{"compound": "Si(001) contacted by NiSi, with S segregated at the interface", "method": "r2SCAN with HSE06 band edges", "remark": "this method failed its lab check", "electron barrier [eV]": 0.42, "hole barrier [eV]": 0.70}
{"compound": "Cu(111) on top of MoO3(100)", "method": "r2SCAN+rVV10 with HSE06 band edges", "electron barrier [eV]": 0.41}
{"compound": "Pm-3m Ti3AlC(100) on F-43m InSb(100)", "method": "r2SCAN+rVV10 with HSE06 band edges", "remark": "this method failed a lab check: a barrier's change between two metals on one substrate", "electron barrier [eV]": -0.15, "hole barrier [eV]": 0.24}
{"compound": "AlGaAs2(110) contacted by Zr2Cu", "method": "r2SCAN with HSE06 band edges", "remark": "this method failed its lab check", "electron barrier [eV]": 0.63, "hole barrier [eV]": 1.11}
{"compound": "ZrRh3(100) (Pm-3m) on a SnO(001) (P4/nmm) substrate", "method": "r2SCAN+rVV10 with HSE06 band edges", "remark": "this method failed a lab check: a barrier's change between two metals on one substrate", "electron barrier [eV]": 0.04, "hole barrier [eV]": 0.20}
{"compound": "a-Hf0.7La0.3O1.59N0.18/4H-SiC heterojunction", "method": "r2SCAN with hybrid band edges", "remark": "a learned potential made the glass; this method failed a lab check: barrier for electrons", "electron barrier [eV]": 0.533}
{"compound": "Hf3Te2(001) (I4/mmm) on a BaHBr(001) (P4/nmm) substrate", "method": "r2SCAN+rVV10 with HSE06 band edges", "remark": "this method failed a lab check: a barrier's change between two metals on one substrate", "electron barrier [eV]": 2.04, "hole barrier [eV]": 2.04}
{"compound": "Nb2Se(100) (C2/m) on a SrSb2O6(11-20) (P-31m) substrate", "method": "r2SCAN+rVV10 with HSE06 band edges", "remark": "this method failed a lab check: a barrier's change between two metals on one substrate", "electron barrier [eV]": 0.58, "hole barrier [eV]": 4.28}
{"compound": "AlN(000-1) contacted by Na", "method": "r2SCAN with HSE06 band edges", "remark": "this method failed its lab check", "electron barrier [eV]": 4.13, "hole barrier [eV]": 1.47}
{"compound": "Al(100) (Fm-3m) on a Li2PdO2(011) (Immm) substrate", "method": "r2SCAN+rVV10 with HSE06 band edges", "remark": "this method failed a lab check: a barrier's change between two metals on one substrate", "electron barrier [eV]": 1.20, "hole barrier [eV]": 2.04}
{"compound": "Ni3P(110) (I-4) on a LaOCl(001) (P4/nmm) substrate", "method": "r2SCAN+rVV10 with HSE06 band edges", "remark": "this method failed a lab check: a barrier's change between two metals on one substrate", "electron barrier [eV]": 1.71, "hole barrier [eV]": 3.89}
{"compound": "3C-SiC(001) contacted by Pt", "method": "r2SCAN with HSE06 band edges", "remark": "this method failed its lab check", "electron barrier [eV]": 0.86, "hole barrier [eV]": 1.36, "experiment": "Pt on SiC (3C): Schottky barrier for electrons = 1.35 eV (n-type, after sintering up to 800 C, interface reacted to silicide and carbide)"}
{"compound": "Na(110) on top of Na2O(111)", "method": "r2SCAN+rVV10 with HSE06 band edges", "electron barrier [eV]": 1.14}
{"compound": "diamond(111) contacted by CuZn", "method": "r2SCAN with HSE06 band edges", "remark": "this method failed its lab check", "electron barrier [eV]": 4.76, "hole barrier [eV]": 0.53}
{"compound": "a-AlPO4/SiGe3 heterojunction", "method": "r2SCAN with hybrid band edges", "remark": "a learned potential made the glass; this method failed its lab check", "electron barrier [eV]": 3.928, "hole barrier [eV]": 4.32}
{"compound": "W(110) on top of tetragonal zirconia-type HfO2(101)", "method": "r2SCAN+rVV10 with HSE06 band edges", "electron barrier [eV]": 2.11}